Computed values

When the MgZnO2 (100) surface (space group Ama2, #40) (slab thickness = 8.2 Å) is calculated with DFT (PBE), the mean distance to the nearest neighbour is 1.936 Å, the distance between the film's outermost nuclei is 6.632 Å and the shortest distance between two atoms is 1.900 Å.
We ran DFT (PBE) on the (110) facet of vacancy-ordered double perovskite caesium hexachloroplumbate(IV) (space group Fm-3m, #225) (slab thickness = 11.5 Å) and found that its mean distance to the nearest neighbour is 2.822 Å, its distance between the film's outermost nuclei is 11.14 Å and its shortest distance between two atoms is 2.551 Å.
When the Ga_Pb defect (site 1 of 2) in Pb2CdI6 (space group P3m1, #156) (substitution level 1/8) is calculated with rev-vdW-DF2 (remark: doubtful: the moment doesn't fit the electron count, so bands are partly filled on this k-mesh), the net spin moment of the cell is 0.784 μB and the largest spin moment on one atom is 0.211 μB.
We ran DFT (LDA) on a free-standing 2D crystal of MoSeTe (space group P63mc, #186) (N = 3 layers) (remark: doubtful) and found that its electron affinity is 5.59 eV.
When N substituting for O in MgO (space group I4/mmm) (under +0.8% of biaxial strain in the (001) plane, 1 in 27) is calculated with DFT (PBE), the computed widest gap near the Fermi level is 3.580 eV and the computed gap between filled and empty levels is 0.000 eV. When undoped MgO (Fm-3m) is measured, the band gap is 7.8 eV (direct).
We ran DFT (PBEsol) on the neutral V_O defect (site 2 of 4) in GeSiO4 (space group P21, #4) (24-site supercell, all Δμ = 0 relative to the elemental phases) and found that its formation energy is 3.05 eV.
We ran DFT (LDA) on the L12 MnNi3 (111) surface (slab thickness = 8.2 Å) and found that its computed band gap is 0.00 eV. When bulk MnNi3 (ordered fcc, Pm-3m) is measured, the band gap is 0 eV (metallic, no gap).
When Mg3Ag5 (space group C222) is calculated with EAM (force field) (remark: doubtful: it relaxed to a cell whose proportions differ from the given one's by over 8%), the elastic Debye temperature is 207.7 K.
When the (100) surface of PtNiGe2 (space group Pmn21) (7.2 Å film) is calculated with DFT (PBE), the density of states within about 0.4 eV of the Fermi level is 0.502 states/eV per atom.
We ran LDA (VWN) on epsilon-Ag3Sn (space group Pmmn) and found that its computed band gap is 0.00 eV. As measured, it has a band gap of 0 eV (a metal, no gap).
We ran DFT (PBE) on the antifluorite dimagnesium stannide (111) surface (space group Fm-3m, #225) (slab thickness = 3.9 Å) and found that its surface energy is 0.50 J/m².
We ran GFN1-xTB (tight binding) on SnGe9 (space group R3m, #160) and found that its density of states within about 0.4 eV of the Fermi level is 0.077 states/eV per atom.